Computed values

r2SCAN+rVV10, for the best-conducting or the mean polarisation predicts that LiPd2Sb [Fm-3m] (remark: above a zero of ε1 at 2.37 eV that is too damped to count) has a lowest plasmon energy (best-conducting or mean polarization) of 14.24 eV. r2SCAN+rVV10, for the best-conducting or the mean polarisation gives orthorhombic La₂In₃Bi₃ [Pmmm] a lowest plasmon energy (best-conducting or mean polarization) of 11.32 eV. r2SCAN, for the best-conducting or the mean polarisation gives sillenite Bi₁₂AlO₂₀ a lowest plasmon energy (best-conducting or mean polarization) of 0.57 eV. r2SCAN, for the best-conducting or the mean polarisation gives Ti₂InC MAX phase (remark: above a zero of ε1 at 0.69 eV that is too damped to count) a lowest plasmon energy (best-conducting or mean polarization) of 15.02 eV. r2SCAN, for the best-conducting or the mean polarisation predicts that trigonal Zr₅Te₆ [P3̄m1] (remark: above a zero of ε1 at 0.76 eV that is too damped to count) has a lowest plasmon energy (best-conducting or mean polarization) of 17.66 eV. r2SCAN, for the best-conducting or the mean polarisation predicts that orthorhombic Cu₅As₂ [Ibam] (remark: above a zero of ε1 at 1.52 eV that is too damped to count) has a lowest plasmon energy (best-conducting or mean polarization) of 17.37 eV. r2SCAN, for the best-conducting or the mean polarisation predicts that D022 TiAl₃ (remark: above a zero of ε1 at 0.97 eV that is too damped to count) has a lowest plasmon energy (best-conducting or mean polarization) of 16.69 eV. r2SCAN, for the best-conducting or the mean polarisation predicts that tetragonal LaCoGe [P4/nmm] (remark: above a zero of ε1 at 0.50 eV that is too damped to count) has a lowest plasmon energy (best-conducting or mean polarization) of 14.36 eV. r2SCAN+rVV10, for the best-conducting or the mean polarisation predicts that Y2In2Se5 [P-3m1] (remark: above a zero of ε1 at 0.47 eV that is too damped to count) has a lowest plasmon energy (best-conducting or mean polarization) of 1.11 eV. r2SCAN, for the best-conducting or the mean polarisation predicts that Y3Ni4Ga4 [Immm] (remark: above a zero of ε1 at 4.99 eV that is too damped to count) has a lowest plasmon energy (best-conducting or mean polarization) of 14.18 eV. r2SCAN, for the best-conducting or the mean polarisation predicts that tetragonal Hf₃Ge [P4₂/n] (remark: above a zero of ε1 at 1.13 eV that is too damped to count) has a lowest plasmon energy (best-conducting or mean polarization) of 18.51 eV. r2SCAN, for the best-conducting or the mean polarisation predicts that cubic Li₂PdIn [F4̄3m] (remark: above a zero of ε1 at 4.07 eV that is too damped to count) has a lowest plasmon energy (best-conducting or mean polarization) of 6.98 eV. r2SCAN, for the best-conducting or the mean polarisation predicts that orthorhombic Cu₃Cr₄Se₈ [Imm2] (remark: above a zero of ε1 at 0.37 eV that is too damped to count) has a lowest plasmon energy (best-conducting or mean polarization) of 18.95 eV. r2SCAN, for the best-conducting or the mean polarisation gives TiTa2Nb2 [C2/m] (remark: above a zero of ε1 at 2.20 eV that is too damped to count) a lowest plasmon energy (best-conducting or mean polarization) of 10.04 eV. r2SCAN+rVV10, for the best-conducting or the mean polarisation gives MnFeAl [P63/mmc] (remark: above a zero of ε1 at 4.92 eV that is too damped to count) a lowest plasmon energy (best-conducting or mean polarization) of 17.27 eV. r2SCAN, for the best-conducting or the mean polarisation gives tetragonal Sr₇Bi₃O₂ [I4/mmm] (remark: above a zero of ε1 at 1.12 eV that is too damped to count) a lowest plasmon energy (best-conducting or mean polarization) of 8.57 eV. r2SCAN, for the best-conducting or the mean polarisation predicts that FeCo7 [Im-3m] (remark: above a zero of ε1 at 2.00 eV that is too damped to count) has a lowest plasmon energy (best-conducting or mean polarization) of 15.41 eV. r2SCAN+rVV10, for the best-conducting or the mean polarisation gives trigonal Fe₅Sn [P3̄m1] (remark: above a zero of ε1 at 2.98 eV that is too damped to count) a lowest plasmon energy (best-conducting or mean polarization) of 15.49 eV. r2SCAN, for the best-conducting or the mean polarisation predicts that orthorhombic YAlC [Cmcm] (remark: above a zero of ε1 at 1.11 eV that is too damped to count) has a lowest plasmon energy (best-conducting or mean polarization) of 16.75 eV. r2SCAN+rVV10, for the best-conducting or the mean polarisation predicts that rhombohedral Fe₄Ir [R3̄m] (remark: above a zero of ε1 at 2.70 eV that is too damped to count) has a lowest plasmon energy (best-conducting or mean polarization) of 15.96 eV. r2SCAN, for the best-conducting or the mean polarisation gives Ni7PtSi8 [P-1] (remark: above a zero of ε1 at 1.26 eV that is too damped to count) a lowest plasmon energy (best-conducting or mean polarization) of 20.29 eV. r2SCAN, for the best-conducting or the mean polarisation gives Mg2Pd3In3 [R-3m] a lowest plasmon energy (best-conducting or mean polarization) of 12.27 eV. PBEsol, for the best-conducting or the mean polarisation predicts that ThAsSe [P4/nmm] (wavelength: 555, thickness: 200) (remark: above a zero of ε1 at 1.84 eV that is too damped to count) has a lowest plasmon energy (best-conducting or mean polarization) of 17.04 eV. r2SCAN, for the best-conducting or the mean polarisation predicts that FeB-type HfSi (wavelength: 633, thickness: 10) (remark: above a zero of ε1 at 0.40 eV that is too damped to count) has a lowest plasmon energy (best-conducting or mean polarization) of 19.20 eV. r2SCAN+rVV10, for the best-conducting or the mean polarisation gives trigonal InTi₃Se₆ [P3̄m1] (remark: above a zero of ε1 at 0.50 eV that is too damped to count) a lowest plasmon energy (best-conducting or mean polarization) of 7.00 eV. r2SCAN, for the best-conducting or the mean polarisation predicts that tetragonal FeSn₄ [P4/mmm] (remark: above a zero of ε1 at 0.76 eV that is too damped to count) has a lowest plasmon energy (best-conducting or mean polarization) of 13.97 eV. r2SCAN, for the best-conducting or the mean polarisation gives Zr2N [P42/mnm] (remark: above a zero of ε1 at 1.70 eV that is too damped to count) a lowest plasmon energy (best-conducting or mean polarization) of 14.61 eV. r2SCAN, for the best-conducting or the mean polarisation predicts that La2CuBi4 [P-4m2] (remark: above a zero of ε1 at 1.96 eV that is too damped to count) has a lowest plasmon energy (best-conducting or mean polarization) of 12.67 eV. PBEsol, for the best-conducting or the mean polarisation predicts that rhombohedral Sr₂NiSi [R3m] (wavelength: 555, thickness: 200) (remark: above a zero of ε1 at 3.42 eV that is too damped to count) has a lowest plasmon energy (best-conducting or mean polarization) of 10.53 eV. r2SCAN, for the best-conducting or the mean polarisation gives tetragonal Hf₄MnZn₃ [P4/mmm] (remark: above a zero of ε1 at 0.67 eV that is too damped to count) a lowest plasmon energy (best-conducting or mean polarization) of 15.76 eV. r2SCAN, for the best-conducting or the mean polarisation gives hexagonal TiReSi [P6̄2m] (remark: above a zero of ε1 at 0.55 eV that is too damped to count) a lowest plasmon energy (best-conducting or mean polarization) of 22.63 eV. r2SCAN, for the best-conducting or the mean polarisation predicts that SmPdGa3 [I-4m2] (remark: above a zero of ε1 at 1.58 eV that is too damped to count) has a lowest plasmon energy (best-conducting or mean polarization) of 14.52 eV.